Zn2Sn2Sb3P (C2) / GW (G0W0 from r2SCAN) / calculated bandgap: 0.56 eV
Cd2PdBr8 (C2/m) / r2SCAN+rVV10 shifted to the HSE06 gap / calculated offset of the absorption onset above the band gap: 0.11 eV / direct optical absorption onset E_onset at 10 μm⁻¹: 1.81 eV / direct-transition absorption coefficient α(589 nm): 65 per μm / theoretical maximum power conversion efficiency of a 0.5 μm thick solar cell from direct absorption: 25.9 %